MgCd2HgTe4 in P3m1, P3m1 order with 30% unlike pairs; HSE06 hybrid DFT; E_form: -0.62 eV atom⁻¹
trigonal Ba2SrZr2TiO9 in P-3m1; SevenNet-0 (machine-learned potential); E_form: -3.21 eV atom⁻¹
monoclinic Au2GaSe3 in Cc; DFT-LDA (remark: doubtful: it includes the strain energy of another functional's geometry); E_form: -0.02 eV atom⁻¹
trigonal BaPtBiO6 in P-31m; SevenNet-l3i5 (machine-learned potential); E_form: -1.18 eV atom⁻¹
Rb2Te5 in C2/m; PET-MAD-S 1.6 (machine-learned potential); E_form: -0.68 eV atom⁻¹
tetragonal ScPd2Co in P4/mmm; DFT (PBEsol); E_form: -0.53 eV atom⁻¹
rhombohedral CdCN2 in R-3m; MACE-MPA-0 (machine-learned potential); E_form: -0.01 eV atom⁻¹
Au3In2 in P-3m1; DFT-LDA; E_form: -0.21 eV atom⁻¹
rhombohedral AlSBr in R3m; MS0 (remark: doubtful: it includes the strain energy of another functional's geometry); E_form: -1.24 eV atom⁻¹
Ba3La6CoRu2 in P-31m; DFT (PBEsol); E_form: -0.09 eV atom⁻¹
In3GaP3Bi in Cm; revTPSS (remark: doubtful: it includes the strain energy of another functional's geometry); E_form: -0.04 eV atom⁻¹
orthorhombic YCoAlGa in Cmc2_1; AM05 (remark: doubtful: it includes the strain energy of another functional's geometry); E_form: -0.55 eV atom⁻¹
TiAuIn2 in P4/mmm; r2SCAN meta-GGA; E_form: -0.28 eV atom⁻¹
monoclinic LaYFe2CSi2 in Cm; HSE06 hybrid DFT; E_form: -0.28 eV atom⁻¹
monoclinic Ru5NiSi6 in C2/m; BEEF-vdW (remark: doubtful: it includes the strain energy of another functional's geometry); E_form: -0.50 eV atom⁻¹
BaTeF6 in C2; RPA@r2SCAN (remark: doubtful: it includes the strain energy of another functional's geometry); E_form: -2.87 eV atom⁻¹
monoclinic Rb2PbSn2Se4 in C2/m; DFT (PBEsol); E_form: -0.71 eV atom⁻¹
orthorhombic TaTi3C2Si2 in Pmm2; DFT (PBEsol); E_form: -0.36 eV atom⁻¹
Hf3NbSe8 in P-6m2; MACE-MPA-0 (machine-learned potential) (remark: doubtful: it includes the strain energy of another functional's geometry); E_form: -1.12 eV atom⁻¹
tetragonal Ca5In4Sn in P4/mmm; r2SCAN meta-GGA; E_form: -0.59 eV atom⁻¹
cubic PbSrCrSnO6 in F-43m; GAM; E_form: -1.55 eV atom⁻¹
cubic Sm3InO in Pm-3m; DFT (PBEsol); E_form: -1.49 eV atom⁻¹
orthorhombic Mo2SSe3 in Pmm2; DFT-LDA (remark: doubtful: it includes the strain energy of another functional's geometry); E_form: -0.80 eV atom⁻¹
VCu3 in Pm-3m; DFT-LDA; E_form: 0.31 eV atom⁻¹